First-principles data

Zr$_{6}$GaAl (space group P$\bar{6}$m2), neutral Zr monovacancy (site 1 of 2), 24-atom cell / hybrid DFT (HSE06) / density of states N(E) averaged over approximately E$_{F}$ ± 0.4 eV 0.672 states/eV per atom
RhPt$_{8}$ (space group I4/mmm) / r²SCAN+SOC / density of states N(E) averaged over approximately E$_{F}$ ± 0.4 eV 1.439 states/eV per atom